First-principles data

When aluminum and tantalum co-doped o-Hf$_{0.5}$Zr$_{0.5}$O$_{2}$ (Pbcn), dopant contents 3.12% Al and 3.12% Ta of cation sites (fully relaxed Hf$_{15}$Zr$_{15}$AlTaO$_{64}$ supercell, one special quasi-random structure) is calculated with r²SCAN+rVV10, the effective coordination number of aluminum is 5.9, the mean bond length of aluminum atoms is 1.954 Å, the effective coordination number of hafnium is 5.8, the mean bond length of hafnium atoms is 2.078 Å, the effective coordination number of zirconium is 5.8 and the mean bond length of zirconium atoms is 2.095 Å.
We ran r²SCAN+rVV10 on rock salt Al0.67Sc0.33N with Gd on 16.7% of the cation sites (stress-free, one quasi-random Al24Sc16Gd8N48 cell) and found that its effective coordination number of aluminum is 5.1, its mean bond length of aluminum atoms is 2.067 Å, its effective coordination number of scandium is 5.7, its mean bond length of scandium atoms is 2.209 Å, its effective coordination number of gadolinium is 5.7 and its mean bond length of gadolinium atoms is 2.339 Å.
When Al/W co-substituted Pca2₁ Hf$_{0.5}$Zr$_{0.5}$O$_{2}$ (Al on 6.25% of cation sites, W on 3.12% of cation sites) (fully relaxed Zr$_{15}$Hf$_{14}$Al$_{2}$WO$_{64}$ supercell, one special quasi-random structure) is calculated with r²SCAN+rVV10, the effective coordination number of aluminum is 5.7, the mean bond length of aluminum atoms is 1.962 Å, the effective coordination number of hafnium is 6.6, the mean bond length of hafnium atoms is 2.123 Å, the effective coordination number of zirconium is 6.6 and the mean bond length of zirconium atoms is 2.138 Å.
We ran r²SCAN+rVV10 on zinc-blende-type AlN alloyed with Zn and Hf at cation fractions of 25% and 25%, respectively (fully relaxed Al$_{24}$Zn$_{12}$Hf$_{12}$N$_{48}$ supercell, one special quasi-random structure) and found that its effective coordination number of aluminum is 3.9, its mean bond length of aluminum atoms is 1.902 Å, its effective coordination number of hafnium is 4.0, its mean bond length of hafnium atoms is 2.040 Å, its effective coordination number of zinc is 3.9 and its mean bond length of zinc atoms is 2.043 Å.